First-principles data

single Zn-for-W substitution in the uppermost atomic plane of W(110) by RPBE on rescaled rev-vdW-DF2 geometries (remark: the same calculation in rev-vdW-DF2 missed its lab check on pure metals) → substitutional formation energy E<sub>form</sub> (Zn supplied by solid zinc, W removed to solid tungsten) -0.17 eV, solute segregation energy (zero at the corresponding site 4.4 Å deep, negative where this site is more stable) -1.33 eV
single Sb-for-Al substitution in the surface plane of NiAl(110) with mixed Al/Ni termination by BEEF-vdW on rescaled rev-vdW-DF2 geometries (remark: the same calculation in rev-vdW-DF2 missed its lab check on pure metals) → substitutional incorporation energy (Sb source: gaseous SbH<sub>3</sub> minus 3/2 H<sub>2</sub>, Al sink: crystalline Al) -1.35 eV, solute segregation energy (zero at the corresponding site 4.2 Å deep, negative where this site is more stable) -2.11 eV
Cl in place of one Si atom 4.5 Å below the Si-terminated IrSi(011) surface, axes b < a < c by BEEF-vdW on rescaled rev-vdW-DF2 geometries (remark: the same calculation in rev-vdW-DF2 missed its lab check on pure metals; a whole plane shifted sideways, so it may depend on the slab's size) → substitutional formation energy E<sub>f</sub> (μ_Cl from gaseous HCl minus 1/2 H<sub>2</sub>, μ_Si from bulk solid Si) 4.36 eV
Al/Ru-terminated RuAl(110) slab with As substituted for one of its top-layer Ru atoms by RPBE on rescaled rev-vdW-DF2 geometries (remark: the same calculation in rev-vdW-DF2 missed its lab check on pure metals) → substitutional incorporation energy (As source: gaseous AsH<sub>3</sub> minus 3/2 H<sub>2</sub>, Ru sink: crystalline Ru) -1.06 eV, solute segregation energy (zero at the corresponding site 4.2 Å deep, negative where this site is more stable) -2.01 eV
Sn_Al in IrAl(110) (Al/Ir-terminated, site depth 2.2 Å) by rev-vdW-DF2 (remark: this method missed its lab check on pure metals) → substitutional energy of Sn at the Al site (reference states: crystalline α-Sn and Al) 2.47 eV, solute segregation energy (zero at the corresponding site 4.4 Å deep, negative where this site is more stable) -0.38 eV
single I-for-Rh substitution in the uppermost atomic plane of Rh(110), I relaxes off the site by rev-vdW-DF2 (remark: this method missed its lab check on pure metals; metastable, as the impurity lies lower away from the site) → substitutional formation energy E<sub>f</sub> (μ_I from gaseous HI minus 1/2 H<sub>2</sub>, μ_Rh from bulk solid Rh) -1.74 eV, solute segregation energy (zero at the corresponding site 5.2 Å deep, negative where this site is more stable) -3.94 eV
substitutional Si on one Al site 4.7 Å below the Al-terminated θ-CuAl<sub>2</sub>(001) surface by BEEF-vdW on rescaled rev-vdW-DF2 geometries (remark: the same calculation in rev-vdW-DF2 missed its lab check on pure metals) → substitutional formation energy E<sub>form</sub> (Si supplied by solid silicon, Al removed to solid aluminum) 0.56 eV
one Mg-for-Si substitution 4.2 Å deep in TaSi<sub>2</sub>(10-12) with Si termination by rev-vdW-DF2 (remark: this method missed its lab check on pure metals) → substitutional formation energy E<sub>form</sub> (Mg supplied by solid magnesium, Si removed to solid silicon) 1.52 eV